Computed values

Task: estimate the transition-state theory on rev-vdW-DF2//r²SCAN+rVV10 result for the reaction Ru(CO)3(tmm·H)* + H2 → RuH(CO)3* + tmm·H2 on β-Si3N4(0001) with 6.0 OH and 6.0 NH per nm², carrying the product of O-H* + Ru(tmm)(CO)3 → O-Ru(CO)3(tmm·H)* (1.50 nm² cell, gas at 10 Pa) (remark: not checked against measurements; the slab has a lower form; with estimated vibrations).
Answer: lg(k/s⁻¹) for the reaction starting from the adsorbed state, 250 °C -0.8

Task: estimate the transition-state theory on rev-vdW-DF2//r²SCAN+rVV10 result for the reaction O-H* + GeH4 → O-GeH3* + H2 on dehydrated amorphous SiO2 with 1.4 free OH groups per nm² and strained, exposed Si atoms (1.45 nm² cell, gas at 10 Pa) (remark: this method missed its lab check on sticking probabilities; one patch of a glass that a learned potential made; the slab has a lower form; with estimated vibrations).
Answer: lg(k/s⁻¹) for the reaction starting from the adsorbed state, 250 °C -5.7